First-principles data

solid Rh(C5H6ClO2)3 (C5H6ClO2 has SMILES CC(=O)C(Cl)=C(C)[O-]) (molecular crystal, space group C2/c, 2 formula units per primitive cell, hypothetical packing copied from the Fe analogue) was studied in rev-vdW-DF2, where its average Rh-O bond distance equals 2.002 Å, its shortest intermolecular chlorine–hydrogen contact distance equals 2.67 Å, its shortest H···H contact between neighboring molecules equals 2.23 Å, its shortest intermolecular oxygen–hydrogen contact distance equals 2.58 Å and its shortest intermolecular rhodium–carbon contact distance equals 4.13 Å.